Calculated properties

formula; case; theory; remark; harmonic wavenumber (intensity-weighted mean) [cm-1]; harmonic wavenumber with D in place of H [cm-1]
hydroxylated (101) face of α-cristobalite SiO2 with 4.9 OH nm⁻² present as single silanols; "band of the rock of CH3 bonded to Si (the highest in wavenumber of 3 such; 3 modes per cell) at the reacting site before the step O-SiMe3* + MoO2Cl2 → O-MoO2Cl* + SiMe3Cl (earlier: SiMe3(NMe2) binds at O-H and loses NMe2 as HNMe2), A_cell = 1.6 nm²"; r2SCAN+rVV10; such values missed their lab check in r2SCAN+rVV10; 856; 753